crystal	case	functional	Mo 3d5/2 core-level binding energy (CLBE, Fermi-level reference, aligned to one measured peak) [eV]	Mo 3d5/2 binding energy shift relative to the substrate peak [eV]
O(2×1)/Mo(110) with threefold-hollow adsorption at θ_O = 0.5	surface Mo atom (bonded to 2 O and 10 Mo; 1.1 Å below the surface's top heavy atom; one of 8 alike)	RPBE ΔSCF on r²SCAN+rVV10 geometries	228.23	0.33